DFT results

With r²SCAN, we obtain for InAlP₂ (#115) a conduction-band effective mass parallel to the ab plane of 0.53 m0 and an electron effective mass m_e* along the c direction of 0.32 m0. Calculations on Zn2Ta2O7 (C2/m) with r²SCAN yield an electron effective mass at 32° from the normal to the ab plane of 0.89 m0, a m_e* at 32° from a of 1.2 m0 and a m_e* along b of 3.3 m0. Calculations on C8H16Br4S2Te (P21/c) with r2SCAN+rVV10 yield a m_e* along b of 2.4 m0 and an effective mass of electrons along the crystallographic a axis of 15 m0. Calculations on RbCrBr₃ (#2) with r2SCAN+U+rVV10 yield an effective electron mass along a direction 14° from [010] of 1.9 m0 and an electron effective mass at 14° from the normal to the ab plane of 4.3 m0. Calculations on NaUS₃ (#11) with r2SCAN+rVV10 yield a m_e* along b of 28 m0 and a m_e* at 9° from [101] of 38 m0. With r2SCAN+rVV10, we obtain for C₁₆H₁₄ (#15) an electron effective mass at 3° from the normal to the ab plane of 0.79 m0, a m_e* along b of 1.3 m0 and a m_e* at 3° from a of 1.4 m0. With r2SCAN+rVV10, we obtain for KNaPuBr6 (P-31c) a conduction-band effective mass parallel to the ab plane of 25 m0. Calculations on K₂ReCl₅F (#107) with r2SCAN+rVV10 yield a conduction-band effective mass parallel to the ab plane of 9.4 m0. With r2SCAN+rVV10, we obtain for Y₂CI₂ (#164) a conduction-band effective mass parallel to the ab plane of 0.36 m0 and an electron effective mass m_e* along the c direction of 3.2 m0. Calculations on K2Li2NpO4 (C2/m) with r²SCAN yield a m_e* along b of 4.0 m0, an electron mass 18° off the c-axis of 13 m0 and a conduction-band effective mass 18° off the bc-plane normal of 29 m0. Calculations on ReO₂Cl₃ (#58) with r2SCAN+rVV10 yield a m_e* along b of 8.9 m0 and an effective mass of electrons along the crystallographic a axis of 19 m0. With r2SCAN+rVV10, we obtain for CsKPb₂As₂ (#156) a conduction-band effective mass parallel to the ab plane of 0.25 m0 and an electron effective mass m_e* along the c direction of 0.60 m0. Calculations on LuBiV₂O₈ (#119) with r²SCAN yield a conduction-band effective mass parallel to the ab plane of 1.9 m0 and an electron effective mass m_e* along the c direction of 1.4 m0. With r2SCAN+U, we obtain for Fe₂Te₄O₁₁ (#14) a m_e* along b of 29 m0. With r2SCAN+U+rVV10, we obtain for MnH2F6 (C2/c) an electron mass 2° off the c-axis of 16 m0 and a conduction-band effective mass 2° off the bc-plane normal of 40 m0. With r2SCAN+rVV10, we obtain for Ba2SrSnS4 (Imma) a m_e* along b of 0.48 m0, an effective mass of electrons along the crystallographic a axis of 0.52 m0 and an electron effective mass m_e* along the c direction of 0.57 m0. Calculations on Na(H2SeO3)(HSeO3) (Pc) with r²SCAN yield a m_e* at 4° from a of 0.97 m0, an electron effective mass at 4° from the normal to the ab plane of 7.8 m0 and a m_e* along b of 14 m0. With r2SCAN+rVV10, we obtain for SrZn₂Cl₆ (#15) a m_e* at 18° from [101] of 0.42 m0, a m_e* at 19° from [101̄] of 0.50 m0 and a m_e* along b of 0.51 m0. Calculations on BaCo₃V₂O₈(OH)₂ (#166) with r2SCAN+U yield a conduction-band effective mass parallel to the ab plane of 12 m0 and an electron effective mass m_e* along the c direction of 19 m0. With r2SCAN+rVV10, we obtain for BaSe₂S (#113) a conduction-band effective mass parallel to the ab plane of 0.47 m0 and an electron effective mass m_e* along the c direction of 0.82 m0. With r2SCAN+rVV10, we obtain for PbIn₂Cl₄ (#55) an electron effective mass m_e* along the c direction of 0.30 m0, an effective mass of electrons along the crystallographic a axis of 1.1 m0 and a m_e* along b of 5.6 m0. Calculations on TlHSeO₄ (#11) with r²SCAN yield a m_e* at 8° from [101̄] of 0.51 m0, a m_e* along b of 0.65 m0 and a m_e* at 22° from [101] of 0.86 m0. Calculations on LiBiCuO3 (P-1) with r²SCAN yield a m_e* at 2° from a of 1.7 m0, a m_e* at 8° from [011̄] of 11 m0 and a m_e* at 7° from [011] of 42 m0. With r²SCAN, we obtain for CoPTe (Pca21) an effective mass of electrons along the crystallographic a axis of 1.1 m0, an electron effective mass m_e* along the c direction of 1.1 m0 and a m_e* along b of 2.0 m0. With r2SCAN+U, we obtain for iron(III) tantalate (#35) an electron effective mass m_e* along the c direction of 2.3 m0, an effective mass of electrons along the crystallographic a axis of 3.6 m0 and a m_e* along b of 3.6 m0. Calculations on AgAuS₄ (#13) with r²SCAN yield a m_e* at 6° from a of 0.29 m0, an electron effective mass at 6° from the normal to the ab plane of 0.47 m0 and a m_e* along b of 0.93 m0. With r²SCAN, we obtain for AgW3O9F (Cc) a m_e* at 6° from a of 2.7 m0, a m_e* along b of 3.7 m0 and an electron effective mass at 6° from the normal to the ab plane of 18 m0. With r2SCAN+rVV10, we obtain for RbAg₂Cl₃ (#71) an electron effective mass m_e* along the c direction of 0.35 m0, a m_e* along b of 0.36 m0 and an effective mass of electrons along the crystallographic a axis of 0.43 m0. Calculations on mimetite (Pb₅(AsO₄)₃Cl) with r²SCAN yield a conduction-band effective mass parallel to the ab plane of 0.91 m0 and an electron effective mass m_e* along the c direction of 0.68 m0. Calculations on TlUTe2Cl (P21/m) with r2SCAN+rVV10 yield a m_e* along b of 3.1 m0, an electron effective mass at 14° from the normal to the ab plane of 7.4 m0 and a m_e* at 14° from a of 16 m0. With r2SCAN+U+rVV10, we obtain for CaMnInBr₅ (#15) a m_e* at 3° from [101] of 0.87 m0, a m_e* at 9° from [101̄] of 1.8 m0 and a m_e* along b of 4.2 m0. Calculations on Se2Br (C2/m) with r2SCAN+rVV10 yield a m_e* along b of 0.16 m0, an effective electron mass m*_e (∥ [101̄]) of 0.72 m0 and an electron effective mass at 23° from the normal to the ab plane of 1.6 m0.